First-principles data

crystalline Mo(C5H4tBu)2H2, molecular solid, P-1, 2 f.u. per primitive cell by r²SCAN+rVV10//rev-vdW-DF2 (remark: the same calculation in rev-vdW-DF2 missed its lab check on differences between like compounds) → heat of sublimation at 298 K 120.6 kJ mol⁻¹
sublimation Hf2(C6H15NSi)2(NMe2)4(s) → Hf2(C6H15NSi)2(NMe2)4(g) (C6H15NSi has SMILES CC(C)(C)[Si](C)(C)[N-2]), molecular solid, P21/c, 2 f.u. per primitive cell by r²SCAN+rVV10//rev-vdW-DF2 (remark: the same calculation in rev-vdW-DF2 missed its lab check on differences between like compounds) → heat of sublimation at 298 K 159.2 kJ mol⁻¹